Formula	Space group	System	Method	Remark	Surface energy σ [J m-2]
Mg2YIn3(100)	Cmmm, orthorhombic	t_film = 9.0 Å	PET-OMAD-S (machine-learned potential)	-	0.79
Ta3Ru4Al(110)	P4/mmm, tetragonal	t_film = 6.5 Å	MACE-MPA-0 (machine-learned potential)	-	2.04
Pb4Se3Te	Imm2	(100) surface, 15.5 Å film	DFT (r2SCAN)	doubtful	0.16
RhSb2(001)	P21/c, monoclinic	t_film = 12.0 Å	hybrid DFT (HSE06)	doubtful: it includes the strain energy of another functional's geometry	1.00
hexagonal Tb2O3(0001)	-	t_film = 11.5 Å	SevenNet-0 (machine-learned potential)	-	0.77
AgAl(0001)	P63/m, hexagonal	t_film = 9.4 Å	SCAN+rVV10	doubtful: it includes the strain energy of another functional's geometry	0.99
In6GaSn2(100)	C2/m, monoclinic	t_film = 18.6 Å	DFT (r2SCAN)	-	0.41
YB(100)	Cmcm, orthorhombic	t_film = 7.0 Å	DFT (LDA)	doubtful: it includes the strain energy of another functional's geometry	1.84